Computed values

Task: estimate the r2SCAN result for one impact of a neutral 8 eV He atom on clean (100) surface of tungsten (incident along the normal, on a line that passes 0.81 Å from W at the top and 1.67 Å from W 1.5 Å below the top, slab at 0 K, at the moment of the greatest force on the projectile) (remark: not checked against measurements; one trajectory, not a mean).
Answer: potential energy relative to the slab at rest and the projectile at infinity 5.78 eV

Task: estimate the PBEsol on r2SCAN geometries result for one impact of a neutral 25 eV Ar atom on (100)-oriented Si slab with a 2×1 reconstruction and every dimer atom singly terminated by F (incident along the normal, on a line that passes 1.28 Å from F 1.5 Å above the top and 1.26 Å from Si at the top, slab at 0 K, at the moment of the greatest force on the projectile) (remark: not checked against measurements; one trajectory, not a mean).
Answer: potential energy relative to the slab at rest and the projectile at infinity 4.24 eV